Computed values

We ran PBEsol on a Zr_V center in zircon-type gadolinium vanadate (16.7% Zr) and found that its net μ_spin per cell is 41 μ_B and its highest spin magnetic moment among all atomic sites is 6.880 μ_B.